Calculated properties

[MACE-MPA-0 (machine-learned potential)] HfCo4Al8 [I4/mmm], +4.5% biaxial strain in the (110) plane, other dimensions held: strain energy per atom = 50.96 meV/atom, average in-plane stress (σ_xx + σ_yy)/2 (tensile > 0) = 11.85 GPa
[r²SCAN] vacancy-ordered double perovskite Cs2SnCl6 [Fm-3m], +1.5% biaxial strain in the (001) plane: strain energy per atom = 0.482 meV/atom, average in-plane stress (σ_xx + σ_yy)/2 (tensile > 0) = 0.263 GPa
[GGA-PBEsol] In1 N4 Y3 [R-3m], uniaxial ε_[0001] = -2.4%, ε_⊥ = 0: strain energy per atom = 8.365 meV/atom, applied uniaxial stress (σ > 0 for tension) = -7.841 GPa
[MACE-MPA-0+D3(BJ) (machine-learned potential)] ordered Sc0.6In0.4N [I4/mmm], under biaxial strain of +1% in the (001) plane: strain energy per atom = 2.788 meV/atom, average in-plane stress (σ_xx + σ_yy)/2 (tensile > 0) = 3.688 GPa
[rigid-ion Morse (force field)] Al2 O3 [R3m], +1.6% uniaxial deformation along [0001]: strain energy per atom = 2.066 meV/atom, applied uniaxial stress (σ > 0 for tension) = 4.746 GPa
[MACE-MPA-0 (machine-learned potential)] C2 Hf1 Si1 [P3m1], +2% uniaxial deformation along [0001] (remark: doubtful: it relaxed to a cell whose proportions differ from the given one's by over 8%): strain energy per atom = 1.325 meV/atom, applied uniaxial stress (σ > 0 for tension) = 1.414 GPa
[GGA-PBE] kesterite-type Cu2ZnSnSe4, shear strain of +1.12% between the [110] and [001] directions: strain energy per atom = 0.303 meV/atom, shearing stress = 0.366 GPa
[AM05] GaAl2As2P [Cm], +3.6% uniaxial strain along [100] (remark: doubtful: it includes the strain energy of another functional's geometry): strain energy per atom = 16.42 meV/atom
[PET-OMAD-S+D3(BJ) (machine-learned potential)] ordered In1.25Al0.75NP [P3m1], under biaxial strain of +3% in the (0001) plane: strain energy per atom = 14.82 meV/atom, average in-plane stress (σ_xx + σ_yy)/2 (tensile > 0) = 4.313 GPa
[MACE-MPA-0 (machine-learned potential)] C1 Ge1 Si3 [R3m], +3.6% (0001) biaxial strain, out-of-plane dimension fixed: strain energy per atom = 23.71 meV/atom, average in-plane stress (σ_xx + σ_yy)/2 (tensile > 0) = 5.812 GPa
[GGA-PBE] C15 YFe2 [Fd-3m], -4.5% (111) biaxial strain, out-of-plane dimension fixed (remark: doubtful): strain energy per atom = 54.08 meV/atom
[Tersoff (force field)] zinc-blende GaN [F-43m], +1.2% biaxial strain in the (110) plane: strain energy per atom = 3.914 meV/atom, average in-plane stress (σ_xx + σ_yy)/2 (tensile > 0) = 4.544 GPa
[LDA] Sn2GeSi [Pmm2], +2% biaxial strain in the (001) plane, other dimensions held: strain energy per atom = 8.617 meV/atom, average in-plane stress (σ_xx + σ_yy)/2 (tensile > 0) = 2.435 GPa
[PBE+D3(BJ)] H4 K2 Mg1 [I4/mmm], under biaxial strain of +3.6% in the (001) plane: strain energy per atom = 6.547 meV/atom, average in-plane stress (σ_xx + σ_yy)/2 (tensile > 0) = 1.765 GPa
[MACE-MPA-0 (machine-learned potential)] Hf2 Nb1 O8 Ti1 [P2], uniaxial ε_[010] = +1.5%, ε_⊥ = 0: strain energy per atom = 1.996 meV/atom, applied uniaxial stress (σ > 0 for tension) = 3.186 GPa
[r²SCAN] ordered Ti0.5Hf0.5O2 [F-43m], under biaxial strain of +1% in the (001) plane: strain energy per atom = 0.992 meV/atom, average in-plane stress (σ_xx + σ_yy)/2 (tensile > 0) = 0.596 GPa
[MACE-MPA-0 (machine-learned potential)] ordered Ta0.25Nb0.75C [Pmmm], uniaxial ε_[001] = +3%, ε_⊥ = 0: strain energy per atom = 17.01 meV/atom, applied uniaxial stress (σ > 0 for tension) = 15.34 GPa
[MACE-MPA-0 (machine-learned potential)] ordered Ge0.5Sn0.5Ta2C2 [P3m1], shear strain of +1.12% between the [11-20] and [1-100] directions: strain energy per atom = 0.119 meV/atom, shearing stress = 0.215 GPa
[r²SCAN] stannite Cu2HgSnSe4 [I-42m], +3% shear strain between [100] and [001]: strain energy per atom = 2.042 meV/atom, shearing stress = 0.893 GPa
[GGA-PBEsol] ordered Mg0.6Zn0.4O [R-3m], uniaxial ε_[1-100] = -3%, ε_⊥ = 0: strain energy per atom = 8.780 meV/atom, applied uniaxial stress (σ > 0 for tension) = -10.13 GPa
[SevenNet-0 (machine-learned potential)] VMo3Ge4Si4 [Imm2], +2.4% biaxial strain in the (001) plane, other dimensions held: strain energy per atom = 18.61 meV/atom, average in-plane stress (σ_xx + σ_yy)/2 (tensile > 0) = 8.191 GPa
[GFN1-xTB (tight binding)] ordered W0.25Mo0.75SSe [P3m1], -3% uniaxial deformation along [11-20] (remark: doubtful: it relaxed to a cell whose proportions differ from the given one's by over 8%): strain energy per atom = 8.176 meV/atom, applied uniaxial stress (σ > 0 for tension) = -4.885 GPa
[LDA] Na2TiMoO6 [R3], +1.5% biaxial strain in the (0001) plane: strain energy per atom = 4.367 meV/atom, average in-plane stress (σ_xx + σ_yy)/2 (tensile > 0) = 4.156 GPa
[GGA-PBE] chalcopyrite MgSiN2 [I-42d], under biaxial strain of +1.5% in the (001) plane: strain energy per atom = 2.429 meV/atom, average in-plane stress (σ_xx + σ_yy)/2 (tensile > 0) = 2.420 GPa
[LDA] S5 Se1 Sn2 Ti1 [P3m1], +2.25% uniaxial deformation along [0001]: strain energy per atom = 1.014 meV/atom, applied uniaxial stress (σ > 0 for tension) = 0.651 GPa
[EAM (force field)] Ag1 Mo3 [P2/m], +1.5% uniaxial deformation along [100]: strain energy per atom = 2.592 meV/atom, applied uniaxial stress (σ > 0 for tension) = 3.398 GPa
[GGA-PBEsol] Mg1 O3 Zn2 [Cmc21], -2% uniaxial deformation along [010]: strain energy per atom = 1.755 meV/atom, applied uniaxial stress (σ > 0 for tension) = -2.220 GPa
[vdW-DF-cx] F1 I1 Pb1, atomically thin sheet, +0.75% equibiaxial in-plane strain: strain energy per atom = 0.649 meV/atom, mean normal membrane stress (tension positive) = 0.442 N/m
[PET-OMat-S (machine-learned potential)] RhPt2Pd2Au3 [P2/m], -3% biaxial strain in the (001) plane: strain energy per atom = 26.29 meV/atom, average in-plane stress (σ_xx + σ_yy)/2 (tensile > 0) = -9.377 GPa
[PET-OMAD-S (machine-learned potential)] ordered Hf0.8Ti0.2N [C2/m], shear strain of +1.5% between the [010] and [001] directions: strain energy per atom = 1.564 meV/atom, shearing stress = 3.010 GPa
[GGA-PBE] ordered Sn0.125Si0.375Ge0.5 [P-43m], +2% (001) biaxial strain, out-of-plane dimension fixed: strain energy per atom = 8.559 meV/atom, average in-plane stress (σ_xx + σ_yy)/2 (tensile > 0) = 2.610 GPa
[PET-OMat-S (machine-learned potential)] CdTeMoO6, sheet, +3% uniaxial strain in its plane, at right angles to a shortest lattice vector: strain energy per atom = 0.350 meV/atom, uniaxial stress (tension positive) = 1.126 N/m